Simulation summary

Crystal  System  Theory  Remark  Distance between the attacked B and the leaving C [Å]  d(B–O) between the attacked atom and the O from the molecule [Å]  Distance between the O of the molecule and the transferred H [Å]  Interatomic distance between the departing C and the migrating H [Å]
H-containing amorphous SiBCN (8 at.% H, simulated as Si28B24N54C8H10)  reaction B-C + CH3OH → B-OCH3 + H-C of one molecule with one B-C bond, at one 1.53 Å bond picked for a low transition state, with the attacked B bonded to 2 N and 1 C, and the leaving C to 2 B and 2 Si at angles of 86°, 113° and 129° to the bond, with the molecule beside it, before it reacts  r²SCAN+rVV10  the glass is a bond-switching model  1.52  3.60  0.97  3.90